[rev-vdW-DF2] BaMg2PtAu (Fmm2, orthorhombic): density of states within about 0.4 eV of the Fermi level = 0.409 states/eV per atom
[HSE] Zn3S2Te (P6_3mc, hexagonal), (10-10) facet, 10.3 Å thick layer: ionization potential = 5.1 eV
[HSE] Ti4Ru5Sn (P4/mmm), (110) surface, 4.3 Å film: calculated band gap = 0.0 eV
[BEEF-vdW] Cs4RuO4 (C2/m, monoclinic), (010) facet, 13.2 Å thick layer: net magnetic moment = 0.2 μB per atom
[rVV10] Sb3Te2S (P-3m1, trigonal), neutral antimony-site vacancy (site 2 of 3), 48-atom host supercell: calculated gap between filled and empty levels = 0.000 eV
[GGA-PBEsol] Ga2NAs (Pmc21), neutral Ga vacancy (site 2 of 2), 32-atom cell: density of states within about 0.4 eV of the Fermi level = 0.207 states/eV per atom
[r²SCAN+D3(BJ)] Li3CuCl4 (R3m, rhombohedral), (11-20) facet, 3.8 Å thick layer: surface energy = 0.3 J/m²
[HSEsol] MgSc4AgZn2 (R-3m), (11-20) surface, 11.9 Å film: calculated band gap = 0.0 eV
[r²SCAN] SrLaAs2O8 (I-4): density of states within about 0.4 eV of the Fermi level = 0.760 states/eV per atom
[r²SCAN] CdZnGe2O6 (C2/c), (001) surface, 5.3 Å film: electron affinity = 5.8 eV
[PET-OMat-S (machine-learned potential)] Y3FeAl3Sn2 (P-62m, hexagonal): shear modulus (Hill average) = 42.25 GPa, Young's modulus (Hill average) = 105.8 GPa, elastic constant C11 = 106.5 GPa, elastic constant C12 = 53.60 GPa, elastic constant C13 = 49.02 GPa, elastic constant C33 = 126.3 GPa
[HSE] KAuHgS2 (P-1, triclinic), neutral sulfur-site vacancy (site 1 of 2), relative to the pure elements, supercell of 30 atoms (remark: doubtful: it includes the strain energy of another functional's geometry): formation energy = 1.4 eV
[MACE-MPA-0 (machine-learned potential)] Ru2BiO6 (P-31m, trigonal): bulk modulus = 93 GPa
[WC] molybdenum (Mo), strontium at a substitutional site, doped with 3.12% strontium: density of states within about 0.4 eV of the Fermi level = 0.634 states/eV per atom
[GGA-PBEsol] CrAsTe (P2_13, cubic) (remark: without LO-TO splitting): highest zone-center phonon frequency = 257 cm⁻¹
[r²SCAN] BaPtGe (P2_13, cubic), (001) facet, 6.7 Å thick layer: density of states within about 0.2 eV of the Fermi level = 0.524 states/eV per atom